compound  case  functional  remark  result
bare silicon (001) surface with a 2×1 reconstruction  band of the antisymmetric C-H stretch of CH3 bonded to Si (2 modes per cell) at the reacting site after the step SiH3CH3(g) → SiH2CH3* + H* (at the two atoms of one dimer (bare Si and bare Ge)), 2.4 nm² cell  DFT (PBEsol)  not checked against measurements; the product may have lower forms  integrated IR absorption intensity per cell, polarised along the surface normal 0.9 km/mol
a-SiO$_{2}$ terminated by OH at an areal density of 4.1 nm⁻²  band of the O-H stretch of hydrogen-bonded OH bonded to Si (the lower in wavenumber of 2 such; one mode per cell) at the reacting site after the step O-SiHCl2* + H2O → O-SiHCl(OH)* + HCl (earlier: SiHCl3 binds at O-H and loses Cl as HCl), 1.5 nm² cell  DFT (PBEsol)  not checked against measurements; one small patch, and a learned potential made the glass; the product may have lower forms; rough, from few k-points  sum of the two in-plane components of the infrared intensity per cell 2800 km/mol